Computed values

## wurtzite AlN (P63mc), Co on Al's site, charge 0, spin 2, about Cs symmetry, nucleus: Al with 4 N at 1.88 to 1.90 Å, 3.12 Å from the atom with the most spin, mean of 2 alike
DD-PBE0 on HSE06 geometries results
²⁷Al quadrupolar coupling constant: 1.44 MHz
atomic spin population (Voronoi partitioning): 0.008 electrons

## theta-Al2O3 (C2/m), Ga on Al's site next to interstitial H, charge 0, spin 1/2, on the Al site with 4 O at a mean 1.77 Å, about C1 symmetry, nucleus: Al with 6 O at 1.82 to 2.02 Å, 4.32 Å from the atom with the most spin
PBEsol on HSE06 geometries results
remark: this charge is never the stable one
²⁷Al quadrupolar coupling constant: -5.14 MHz
atomic spin population (Voronoi partitioning): 0.006 electrons